Simulation summary

Calculations on TS2 (Si(GeH₃)(SiH₃)(OH)-GeH₃ + HF, Si–Ge cleavage, SiGe cluster model, aq.) (3 further explicit waters, etchant at 1 mol/L, associative path; at this point: Si-Ge breaks) with ωB97M-V/SMD//B3LYP-D4 yield a Wiberg bond order between the central Si and the leaving Ge of 0.07, a q_IAO(central Si) of 1.13 e and an IAO atomic charge on the departing Ge atom of -0.36 e.
Calculations on a substitutional magnesium impurity at the aluminum site paired with a substitutional zinc impurity at the aluminum site in alpha-aluminum oxide (R3̄c) (charge 0, spin 1, about C1 symmetry, nucleus: O with 3 Al at 1.85 to 1.98 Å and 1 Zn at 1.93 Å, 2.89 Å from the atom with the most spin) with r²SCAN on HSE06 geometries (remark: in a test radical the isotropic part was over 25% off the all-electron value) yield a Fermi contact hyperfine coupling a_iso of ¹⁷O of -14.1 MHz and an axial component of the ¹⁷O hyperfine tensor, (A∥ − A_iso)/2 of -13.3 MHz.
Calculations on the ligand transfer F* + Zn(C2H5)2 → C2H5* + ZnF(C2H5), which hands C2H5 to a top Al atom (originally bonded to 5 F) on α-AlF₃(011̄2) at its fivefold-coordinated site (1.92 nm² cell) with transition-state theory on ωB97M-V//r²SCAN+rVV10 (remark: r2SCAN+rVV10 missed its lab check on barriers; a lower path may exist; the products lie above the transition state) yield a log10 of the rate constant (s⁻¹) from the adsorbed state at 150 °C of 4.7, a log10 of the rate constant (s⁻¹) from the adsorbed state at 250 °C of 6.1 and a log10 of the rate constant (s⁻¹) from the adsorbed state at 350 °C of 7.1.
With r2SCAN, we obtain for As-substituted SnO₂ (P42/mnm, 2.08% of the Sn sublattice, dopant concentration 5.7×10²⁰ cm⁻³) (periodic array of neutral dopants, at the undoped r2SCAN lattice, no spin-orbit coupling) (remark: not checked against measurements) a Fermi level relative to the conduction band minimum of 0.857 eV.
Calculations on F diffusion along the Σ19 (116)[1-10] symmetric tilt grain boundary in bcc W with r2SCAN (remark: this method missed its lab check) yield a substitutional fluorine energy relative to the most stable fluorine state there of 0.75 eV, a ΔE(F_W–V_W) vs. the lowest-energy F configuration there of 0.74 eV and a relative energy of interstitial F, referenced to the most stable F state there of 0.00 eV.
With r²SCAN on r²SCAN+rVV10 geometries, we obtain for an N atom (in Cl3H5HfN3Ti; bonded to H, Ti and Hf) of the adsorbed product of the step Hf-N-H* + TiCl4 → Hf-N-TiCl3* + HCl (earlier: HfCl4 binds at N-H and loses Cl as HCl, then NH3 replaces the grafted group's Cl with NH2, releasing HCl (three times)) on β-Si₃N₄ (0001) with surface densities of 6.0 nm⁻² for NH₂ and 6.0 nm⁻² for NH (coverage 0.67 per nm²) (remark: the product may have lower forms) a Bader charge on N in the ground state of -1.39 e, a q_Bader(N) with the core hole (hole charge included) of -1.26 e and a change in adsorbate Bader electron population from the ground state to the core-hole state (overestimates electron transfer) of 0.20.
Calculations on a vacuum-separated HfO₂ (100) slab containing 6 cation planes and constructed from the non-centrosymmetric orthorhombic structure (space group Pca2_1) (polar axis c, 1×2 cell, bare, doped with 1 Be for Hf and 1 O vacancy per 51 Å² cell, dopants in the middle layers) with r²SCAN+rVV10 (remark: not checked against measurements; the doped film is only metastable; includes a rearrangement of a face) yield a ΔE_sol per Be, B4 BeO → m-HfO₂ of 2.307 eV per Be and a magnitude of the change in the vacuum-level step ΔE_vac due to doping of 0.16 eV.
Calculations on a 5-layer stack of BN in Ab Ca Ac Cb Bc stacking (sites lettered from the bottom, anions in capitals) with rev-vdW-DF2 (remark: not checked against measurements; this method probably binds layers somewhat too strongly) yield an interlayer adhesion energy per interface of 21.24 meV/Å².
Calculations on a substitutional aluminum impurity at the hafnium site in ferroelectric orthorhombic hafnia (net spin 2 μB at charge +1 and 1 μB at charge 0) with HISS (remark: the same atoms are lower as another defect; the host itself traps this carrier about as well; this method missed its lab check) yield a (+1/0) donor level above the valence band of 1.01 eV and a (+1/0) donor level below the conduction band of 5.96 eV.
With r²SCAN ΔSCF on HSE06 geometries, we obtain for a Si atom (bonded to 4 C at 1.88 to 1.91 Å; 4.5 Å from the defect's centre; 6.8 Å into the 4H-SiC from the interface) at interstitial H (charge +1; 4.8 Å into the 4H-SiC from the interface) in a stack of nitrided SiO2 on 4H-SiC(11-20) (remark: atoms' shifts narrowly missed their lab check; one small model of the interface; the frozen core made Si's shifts 12% too large in test molecules) a Si 2p binding energy shift with respect to the same atom without the defect of 0.38 eV.
With r2SCAN, we obtain for B_Ga substitutional defect at a 90° Shockley partial with As core in cubic gallium(III) arsenide (F4̄3m) (Burgers vector 1/6⟨112⟩, line along ⟨110⟩, glide plane (111), core structure: glide set, with the double-period reconstruction, one defect per 16.0 Å of line) a nearest-neighbor distance of B at the dislocation core, charge state 0 of 2.11 angstrom, a Loewdin partial charge of the boron atom at the dislocation core, for overall defect charge 0 of -0.41 e, a distance r from the core center, most stable site, charge state 0 of 4.3 angstrom and an excess Voronoi volume of its most stable site in the clean dislocation core, for charge state 0 of -3.6 %.
With PBEsol on r²SCAN geometries, we obtain for a substitutional gold impurity at the zirconium site in orthorhombic zirconium disilicide (Cmcm) (remark: not checked against measurements) a solution energy of Au relative to bulk Au and bulk Zr of 4.05 eV.
Calculations on potassium diffusing by the vacancy mechanism in trigonal tungsten semicarbide (P3̄1m) (on W's site, paired with a vacancy of W) with PBEsol on r²SCAN geometries (remark: the same calculation in r2SCAN missed its lab check) yield an activation energy for diffusion with a frozen-in vacancy concentration of 2.85 eV.
With rev-vdW-DF2, we obtain for CH3 adsorbed on Al-terminated Al3Ta(110) precovered with 8.6 Cl per nm² (1.4 nm² cell) (remark: the surface itself rearranges; the layer rearranges into a lower form than its reference; may include a further rebuilding of the surface) a net Bader charge of the adsorbate of -0.80 e, a ΔWF on adsorption of 0.04 eV and a highest-frequency harmonic mode of the adsorbate of 3031 cm-1.
With r²SCAN on r²SCAN+rVV10 geometries, we obtain for a C atom (bonded to H and 2 C; 3.0 Å above the adsorbate-free surface's top heavy atom) of adsorbed Pt(MeCp)Me3 (with a ligand detached from its metal) on bare (101̄0) face of AlN (coverage 1.08 per nm²) (remark: partly dissociated, with a bond stretched by over 18%) a Bader charge on C in the ground state of -0.17 e, a q_Bader(C) with the core hole (hole charge included) of -1.20 e and a change in adsorbate Bader electron population from the ground state to the core-hole state (overestimates electron transfer) of 0.23.
With DD-PBE0 on HSE06 geometries, we obtain for Co on Mg's site in MgO (Fm-3m) (charge -1, spin 1, about Oh symmetry, nucleus: Mg with 6 O at 2.01 to 2.11 Å, 4.22 Å from the atom with the most spin, mean of 6 alike) (remark: the isotropic part lacks core polarization) an isotropic part of the ²⁵Mg hyperfine tensor of -0.91 MHz and an anisotropic ²⁵Mg hyperfine coupling constant b (A∥ = a + 2b) of -0.11 MHz.
Calculations on a W atom (bonded to 5 Cl, and to O of the surface) of intact adsorbed WCl5 on (2×2)-O_hcp/Ru(0001) at θ_O = 0.25 (coverage 0.99 per nm²) with r²SCAN ΔSCF on r²SCAN+rVV10 geometries (remark: not checked against measurements; about the mean of a spin-split line; less sure for a transition metal in a compound) yield a shift in W 4f7/2 core ionisation energy (binding energy plus adsorbate-free surface work function) relative to tungsten attached to 6 F in WF₆ gas of -8.43 eV, a W 4f7/2 binding-energy shift excluding final-state relaxation, with the pre-adsorption surface work function added (reference: W bonded to 6 F in gas-phase WF₆) of -3.73 eV and a final-state (FS) term of the W 4f7/2 CLS (ref. W bound to 6 F in WF₆ gas, adsorbate-free surface WF added) of -4.70 eV.
Calculations on a-In-W-Zn-O (In:W:Zn = 3:1:2) containing an H_i defect (mean over samples) with r²SCAN + transition-state theory (remark: a learned potential made the glass; the activation energy is too high, to judge by measurements on In-Ga-Zn oxides) yield an activation energy for defect diffusion (charge +1, 100–400 °C) of 1.18 eV.
With r²SCAN on r²SCAN+rVV10 geometries, we obtain for a Si atom (in SiH3; bonded to 3 H, and to Ge of the surface) of reacted Si2H6 (split into SiH3 (on Si) and SiH3 (on Ge)) on bare Si0.5Ge0.5(100), with buckled dimers (p(2×2)) (coverage 0.82 per nm²) (remark: one random arrangement of the alloy; other products may be lower) a Bader charge on Si in the ground state of 2.08 e, a q_Bader(Si) with the core hole (hole charge included) of 1.10 e and a change in adsorbate Bader electron population from the ground state to the core-hole state (overestimates electron transfer) of 0.70.
With HSE06-D3(BJ)//r²SCAN+rVV10, we obtain for the etch step (*Si)2(*SiH)Si• + CH2F2(g) → (*Si)2(*SiH)SiF + CH2F(g) (the dangling bond taking F from CH2F2) on H-terminated Si(100)-(2×1) (one H per dimer atom) (1.18 nm² cell) (remark: its k-points omit Γ, so the gap may be too wide) a vacuum-referenced energy of the slab's lowest unoccupied state after reaction and desorption of any volatile product of -3.61 eV.
Calculations on a Si dangling bond (backed by three Si, a centre of the Pb family) near the interface of SiO₂ layer on Si(001) (0.9 Å into the Si from interface 1, total charge 0, reaction: Si• + H2 → Si-H + H) with LC-ωPBE (remark: one path at one site in one model; the released atom ends up bonded, not free; the same calculation in HSE06 missed its lab check) yield a ΔEIS vs. DB⁰ + H₂(g) of 0.18 eV and an ETS relative to neutral DB + H₂(g) of 1.00 eV.
With r²SCAN+rVV10, we obtain for a Pbcn Hf₀.₅Zr₀.₅O₂ (100) slab in vacuum (6 cation layers) (indexed on a 4.9 × 5.7 × 5.2 Å cell, Hf and Zr in alternate planes, with 1 HF taken up on each face per 30 Å² cell) (remark: not checked against measurements; sensitive to the arrangement of H; the k-mesh can miss a band edge) a depth of the bulk conduction band minimum below the mean vacuum level of the two faces of 3.06 eV.
Calculations on a supported W2 cluster on low-cristobalite SiO₂(101) covered with OSiMe3 at 2.4 groups/nm² and OH at 2.4 groups/nm² (lowest form found, unreacted with the surface) with PBEsol (remark: the same calculation in r2SCAN+rVV10 missed its lab check; may include a change of the surface itself; an atom lies within the surface; rests on an intact structure that is metastable against reacting with the surface) yield a −E_form per atom of the adsorbed cluster, relative to isolated adatoms (positive = stable) of 2.98 eV, a single-atom removal energy, referenced to an isolated adatom on the surface of 5.97 eV, an energy per atom above the bulk-metal reference of 5.80 eV and an Eb = (E_slab + n E_atom − E_cluster/slab)/n of 3.34 eV.
With r2SCAN, we obtain for a substitutional arsenic impurity at the nitrogen site paired with a substitutional phosphorus impurity at the nitrogen site in gallium(III) nitride (in its lowest form at each charge) (remark: not checked against measurements) an Ω_rel at q = 0 of 31.7 Å3, a biaxial strain coefficient of the formation energy, (001) plane, tensile strain positive, charge state q = 0 of -568 meV/%, a lowest slope of formation energy vs. tensile strain among defect orientations, uniaxial stress along [100], charge 0 of -195 meV/% and a maximum ∂E_form/∂ε over orientations, uniaxial tension along [100] with lateral relaxation, charge state 0 of -186 meV/%.
Calculations on AlH(CH₃)₂_ads + CuCl_ads → AlH(CH₃)₂Cl_ads + Cu_ads on mixed Al/Cu-terminated θ-CuAl₂(101) with rev-vdW-DF2 (remark: this method missed its lab check; further bonds break past the saddle) yield an activation energy relative to the separately adsorbed reactants of 0.18 eV.
With PBEsol on HSE06 geometries, we obtain for a substitutional fluorine impurity at the oxygen site paired with a substitutional silicon impurity at the germanium site in hexagonal germania (charge 0, spin 1/2, about C1 symmetry, nucleus: O with 2 Ge at 1.74 to 1.75 Å, 3.37 Å from the atom with the most spin) (remark: this charge is never the stable one) a Fermi contact hyperfine coupling a_iso of ¹⁷O of -11.2 MHz, an axial component of the ¹⁷O hyperfine tensor, (A∥ − A_iso)/2 of -0.49 MHz, a ¹⁷O NQCC of -7.44 MHz and a spin density integrated over the atom's Voronoi cell of 0.010 electrons.
With LAK on r²SCAN geometries, we obtain for an O atom (bonded to 2 Ga and 1 Zn at 1.85 to 1.95 Å) in a-Ga-Zn-O (cation ratio Ga:Zn = 2:1) (defect-free, quenched sample 4) (remark: such values missed their lab check; a learned potential made the glass) a ¹⁷O QCC (C_Q) of 5.48 MHz.
With PBEsol on r²SCAN geometries, we obtain for osmium diffusing by the vacancy mechanism in hexagonal niobium diboride (P6/mmm) (on Nb's site, paired with a vacancy of Nb) (remark: the same calculation in r2SCAN missed its lab check) an activation energy for diffusion with a frozen-in vacancy concentration of 4.83 eV.
With binary-encounter-Bethe (BEB) theory on G0W0 levels//ωB97X-D3(BJ), we obtain for gaseous Rh(OH) (name: hydroxorhodium) (remark: not checked against measurements) a peak total electron-impact ionisation cross-section of 9.91 Å² and an electron energy E_max at peak ionization cross section of 76 eV.
With HSE06 on r²SCAN geometries, we obtain for an O atom (bonded to 1 Ga and 2 Zn; 3.34 Å from the defect) at interstitial H (charge -1; as a hydroxyl; nearest metals In at 2.5 Å, Zn at 2.7 Å, Zn at 2.7 Å, In at 3.6 Å and Ga at 3.6 Å) in low-density a-InGaZnO₄ (ρ = 4.75 g/cm³) (remark: such values missed their lab check; a learned potential made the glass; metals trap two of the electrons, and in HSE06 such forms are almost never as stable as charge +1) a ¹⁷O QCC (C_Q) of -4.34 MHz.
Calculations on the reaction Zr(CH3)2Cp2* → Zr(CH2)(CH3)Cp2* + H* on Al-terminated D023-ZrAl3(110) with harmonic transition-state theory on RPBE//rev-vdW-DF2 (remark: the barrier may be too low, as DFT didn't follow the whole path; the reactant is unbound in this method, so this means little) yield a log10 k_fwd (s⁻¹) at 200 °C of 2.3, a log10 k_fwd (s⁻¹) at 300 °C of 4.2 and a log10 k_fwd (s⁻¹) at 400 °C of 5.5.
With r²SCAN ΔSCF on r²SCAN+rVV10 geometries, we obtain for a C atom (in CH3; bonded to 3 H, and to O of the surface) of reacted AlMe2Cl (split into CH3AlCl (on Cu and O) and CH3O (with O from the slab, with no bond to the surface)) on bare (111) face of Cu₂O (coverage 0.81 per nm²) (remark: not checked against measurements; another termination may be more stable; the surface is metastable, as it has a lower form; other products may be lower) an initial-state C 1s CLS vs. C bonded to 3 H and Al in gas-phase AlMe2Cl of 2.89 eV.